clean Ge(100)-p(2×2) with buckled dimers, surface Ge atom (bonded to 3 Ge, and to Pt of the adsorbate; 0.4 Å below the adsorbate-free surface's top heavy atom) beside reacted Pt(MeCp)Me3 (split into C8H13Pt (on Ge) and CH3 (on Ge)), adsorbed at a surface density of 0.78 × 10¹⁴ per cm² / r2SCAN on r2SCAN+rVV10 geometries (remark: other products may be lower) / Ge Bader charge (ground state): 0.29 e / Bader charge of Ge with the core hole (hole charge included): -0.07 e
amorphous SiO₂ with a surface OH density of 4.1 nm⁻², C atom (in C2H5OSi; bonded to 3 H and C) of the adsorbed product of the step O-H* + (O)2Si(OEt)2* → (O)3Si(OEt)* + EtOH (earlier: Si(OEt)4 binds at O-H and loses OEt as EtOH, then the grafted group loses OEt as EtOH to another O-H), adsorbed at a surface density of 0.69 × 10¹⁴ per cm² / r2SCAN ΔSCF on r2SCAN+rVV10 geometries (remark: its lab check passed, but had no case like this; one small patch, and a learned potential made the glass; the surface is metastable, as it has a lower form; the product may have lower forms) / C 1s core-level binding energy (CLBE, from the surface's pre-adsorption vacuum level, aligned to one measured peak): 290.33 eV
reaction Cu(hfac)(vtms)(g) + 3 Al(C2H5)3(g) → CuAl2(s) + Al(C2H5)2(hfac)(g) + vtms(g) + 7 C2H4(g) + 7/2 H2(g), hfac: hexafluoroacetylacetonate, vtms: vinyltrimethylsilane, SiC5H12 / CCSD(T) with measured sublimation enthalpies and rev-vdW-DF2's formation energy of the solid / ΔH_298K for the reaction: 3.11 eV
alpha-Al2O3 (R-3c), Mg on Al's site next to interstitial Cu, charge +1, spin 1/2, about C1 symmetry, nucleus: Cu with 6 O at 1.94 to 2.09 Å, 1 Mg at 2.20 Å and 1 Al at 2.26 Å, part of the defect and with the most spin / HSE06 hybrid DFT (remark: transition-metal guests' couplings missed their lab check; the orbital term is left out, and may be large) / axial hyperfine parameter b of copper-63 (A∥ = a_iso + 2b): -278 MHz
amorphous Ga-Zn-O with Ga:Zn = 2:1, O atom (bonded to 2 Ga and 1 Zn; to 2 Ga and 2 Zn without the defect; 2.47 Å from the defect) at interstitial H (charge -1; as a hydroxyl; nearest metals Ga at 2.4 Å, Zn at 2.5 Å, Zn at 2.6 Å, Zn at 2.6 Å and Ga at 2.7 Å) / LAK on r2SCAN geometries (remark: such values missed their lab check; a learned potential made the glass; metals trap two of the electrons; includes a lasting rearrangement of the glass) / ¹⁷O quadrupole coupling constant (C_Q): 3.93 MHz
amorphous Ga-Zn-O with Ga:Zn = 5:1, O atom (neighbours Ga at 1.83 Å (which has 4 O), Ga at 1.92 Å (4 O), Ga at 1.96 Å (5 O), Zn at 2.39 Å (5 O); 3.71 Å from the defect) at an O vacancy (charge +2; the missing O was bonded to 3 Ga; nearest metals Ga at 1.9 Å, Ga at 2.6 Å, Ga at 2.8 Å, Ga at 3.0 Å and Ga at 3.0 Å), 1 eV broadening, energies calibrated against the measured ZnO peak / r2SCAN with half a core hole (remark: such values missed their lab check; a learned potential made the glass; includes a lasting rearrangement of the glass) / O K-edge absorption threshold (taken at a cross-section of 0.25 Mb): 532.93 eV / O K-edge XAS intensity-weighted average energy (IWAE, 528–548 eV): 539.25 eV / O K-edge XAS peak position (1st of 3 peaks): 538.2 eV / photon energy of O K-edge absorption peak 2 of 3: 542.7 eV / hν at O K-edge XAS peak 3 of 3: 545.1 eV
amorphous In-Zn-O with In:Zn = 5:1, nearest metal to an H on metal at an O vacancy holding one H (charge -1; with two electrons trapped on metals) / LAK ΔSCF on r2SCAN geometries (remark: not checked against measurements; a learned potential made the glass; without the cell's charged background, about 0.2 eV higher per unit of positive charge; most sites may ionize in a larger cell; some sites aren't minima in HSE06; most sites are probably less stable than at charge +1) / avg. ΔBE(In 3d) (11 In sites, vs. mean In BE of the defect-free film): -0.06 eV / lowest In 3d chemical shift from the mean indium binding energy in the defect-free film (11 sites where the atom is indium): -0.69 eV / shift in In 3d core-electron binding energy (ΔCEBE) from the In average of the film without defects, maximum of 11 indium sites: 0.42 eV / mean core-level binding-energy shift ΔEB of In 3d (7 sites bonded to 4 O and 1 H, zero at the In average of the defect-free film): 0.04 eV / mean core-level binding-energy shift ΔEB of In 3d (3 sites bonded to 5 O and 1 H, zero at the In average of the defect-free film): -0.31 eV
HfZrO₄ (HZO) (Pc), Al atom occupying a Zr lattice site neighboring a C atom occupying an O lattice site, polar orthorhombic phase, alternating Hf/Zr (001) layers, charge state 0, S = 1/2, O site coordinated by 1 Hf and 2 Zr (average distance 2.11 Å), approximately C1 symmetry / HSE06 hybrid DFT / total aluminum spin population: 0.01 electrons / total carbon spin population: 0.76 electrons / total hafnium spin population: 0.01 electrons / total oxygen spin population: 0.20 electrons / total zirconium spin population: 0.02 electrons
near-interface H interstitial in the nitrided SiO₂/4H-SiC(112̄0) stack, 0.2 Å into the 4H-SiC from interface 1, bonded to 1 N at charge +1, bonded to 1 Si at charge -1 / HSE06 hybrid DFT (remark: one site in one model; one charge is only metastable; this method missed its lab check; includes rebonding) / vertical 0 → +1 trap level referenced to the VBM of 4H-SiC: -0.17 eV / Franck-Condon relaxation energy in charge state +1 after the vertical transition from 0: 4.24 eV / total mass-weighted displacement, +1/0: 2.1 amu^½ Å
Mg diffusion along the Cu(111)/Ti(0001) coincidence interface, 4:3 surface unit cells, twist angle 30°, in-plane strain in Ti of -0.6% and -0.6% / RPBE (remark: the same calculation in r2SCAN missed its lab check; an idealized interface) / total activation energy for diffusion along [1̄01]: 1.39 eV / total activation energy for diffusion along [12̄1]: 1.39 eV
gas-phase dissociative ionization e⁻ + LaEt2(NH2) → LaEt2 + NH2⁺ + 2 e⁻ / CCSD(T)//ωB97X-D3(BJ) (remark: not checked against measurements) / thermochemical threshold at 0 K: 15.18 eV
amorphous In-Ga-O with In:Ga = 1:1, In atom (bonded to 6 O; 2.60 Å from the defect) at interstitial H (charge -1; as a hydroxyl; nearest metals Ga at 2.3 Å, Ga at 2.6 Å, In at 2.6 Å, In at 2.9 Å and Ga at 3.1 Å) / HSE06 on r2SCAN geometries (remark: such values missed their lab check, which had only other elements; a learned potential made the glass; metals trap two of the electrons, and in HSE06 such forms are almost never as stable as charge +1; includes a lasting rearrangement of the glass) / C_Q (e²qQ/h) of ¹¹⁵In: 280 MHz
Mo (Im-3m), Ti-F pair (Ti on Mo's site and F off-centre on a vacant Mo site), 108-site supercell / r2SCAN meta-GGA (remark: not checked against measurements; may include binding to the vacancy beside F; only an order of magnitude, with no vibrational entropy) / log10 of the equilibrium association constant K = [XY]/([X][Y]) in dilute solution at 100 °C (pair and free-solute concentrations per host atom): 6.0 / log10 of the equilibrium association constant K = [XY]/([X][Y]) in dilute solution at 400 °C (pair and free-solute concentrations per host atom): 3.6
aminated monoclinic HfO2(001), with 3.8 bridging NH2 and 3.8 bridging OH per nm², surface Hf atom (bonded to 5 O and N, and to O of the adsorbate; 1.2 Å below the adsorbate-free surface's top heavy atom) beside intact adsorbed iPrOH, coverage 0.95 per nm² / r2SCAN on r2SCAN+rVV10 geometries (remark: the surface is metastable, as it has a lower form) / Hf Bader charge (ground state): 2.62 e / Bader charge of Hf with the core hole (hole charge included): 2.75 e
SiH3(NMe2) adsorbed on AlN(0001), with OH on three in four of the top Al atoms and H2O on the rest, coverage 1.00 per nm², intact / r2SCAN+rVV10 (remark: the slab has an unscreened polarization field; the surface is metastable, as it has a lower form; at best metastable, as a reacted form is lower in r2SCAN+rVV10) / d_min(H···N) for O-H···N hydrogen bonds donated by the surface: 1.52 Å / largest Si-N bond length change, adsorbed minus free molecule: 0.051 Å / largest C-N bond length change, adsorbed minus free molecule: 0.024 Å / largest Si-H bond length change, adsorbed minus free molecule: -0.021 Å
hydrogenated amorphous SiC with 42 atomic percent hydrogen (simulated as Si₄₀C₄₄H₆₀), reaction Si-CH3 + HBr → Si-Br + CH4 of one molecule with one Si-CH3 bond, single 1.88 Å bond chosen for low ETS, 4 C around the attacked Si, 3 H and 1 Si around the leaving C, whose other bonds make 106°, 108° and 120° with this one / transition-state theory on r2SCAN+rVV10 (remark: not checked against measurements; the glass is a bond-switching model; may be several orders of magnitude too high; no tunnelling or back reaction) / intrinsic rate constant at 25 °C with the molecule in place at the bond (log10 of the value in s⁻¹): 1.8 / log₁₀ of the pseudo-first-order rate constant per bond in s⁻¹, in equilibrium with gas at 1 bar and 25 °C: -17.1
O-for-N substitution at a threefold N bonded to three Ga, close to the interface between Si₃N₄ and the polar faces of GaN, 1.0 Å from the Si₃N₄/N-face GaN(0001̄) interface (interface 2), on the GaN side / HISS (remark: one site in one model; not checked against measurements) / passivation reaction energy (negative = exothermic) with O₂ and N₂ molecules as reservoirs, EF at mid-gap of GaN: -4.21 eV
gas-phase dissociation NbCl5(OMe2) → NbCl5 + Me2O / r2SCAN-D4//ωB97X-D3(BJ) (remark: not checked against measurements) / bond strength (BDE, 0 K): 0.71 eV
gaseous NbCl5(OMe2)⁺, doublet, cation of: pentachloro(dimethyl ether)niobium / ωB97X-D3(BJ) / Hirshfeld charge on Nb: 0.76 e / lowest Hirshfeld partial charge on any Cl atom: -0.04 e / most positive chlorine Hirshfeld atomic charge: 0.03 e / dimethyl ether ligand Hirshfeld charge: 0.29 e / Hirshfeld spin on Nb: 0.00 / lowest Hirshfeld spin population (Nα − Nβ) on one Cl atom: 0.00
amorphous In-Ga-O with In:Ga = 1:5, O atom (bonded to 1 In and 2 Ga at 1.81 to 2.28 Å), melt-quench model no. 3, without defects / r2SCAN meta-GGA (remark: such values missed their lab check; a learned potential made the glass; the sign means little, as η is near 1) / ¹⁷O quadrupole coupling constant (C_Q): 5.38 MHz / EFG asymmetry parameter η: 0.93
reaction CO* → C* + O* on Si-terminated Mo3Si(110) precovered with 3.0 CO per nm², simulation cell of 1.35 nm² in the surface plane / r2SCAN+rVV10//rev-vdW-DF2 (remark: the same calculation in rev-vdW-DF2 missed its lab check on clean surfaces' barriers; any barrier to entering the layer is left out) / apparent activation energy relative to the gas-phase reactant: 0.22 eV
bond scission in CH₂CH* yielding C₂H₂* + H* on Si-terminated HfSi(210) (axes chosen so that b < c < a) / harmonic transition-state theory on optB88-vdW//rev-vdW-DF2 (remark: the same calculation in rev-vdW-DF2 missed its lab check on barriers) / log10 of the rate constant of the forward reaction in s⁻¹ at 200 °C: 2.6 / log10 of the rate constant of the forward reaction in s⁻¹ at 300 °C: 4.4 / log10 of the rate constant of the forward reaction in s⁻¹ at 400 °C: 5.7 / 300 °C reverse rate constant per site at unit coverages, log10(k/s⁻¹): 6.6
amorphous In-Ga oxide (In:Ga = 2:1), O atom (bonded to 4 In; 2.36 Å from the defect) at interstitial H (charge -1; as a hydroxyl; nearest metals In at 2.4 Å, In at 2.5 Å, In at 2.5 Å, In at 2.9 Å and Ga at 3.2 Å) / LAK on r2SCAN geometries (remark: such values missed their lab check; a learned potential made the glass; it may ionize in a larger cell; metals trap two of the electrons, and in HSE06 such forms are almost never as stable as charge +1; includes a lasting rearrangement of the glass; the sign means little, as η is near 1) / ¹⁷O quadrupole coupling constant (C_Q): 2.50 MHz
6-atom Sb cluster on the bare RuAl(110) surface, energetically preferred 3D or upright adsorption geometry / DFT (PBEsol) / d_min(Sb-Sb) in the cluster: 2.89 Å / nearest-neighbor distance to a surface Ru atom: 2.60 Å / Q_Bader of the cluster: 0.07 e / Σm_Hirshfeld over the cluster atoms (spin only): 0.0 Bohr magnetons / adhesion energy relative to the free cluster frozen in its supported geometry (positive = bound): 13.40 eV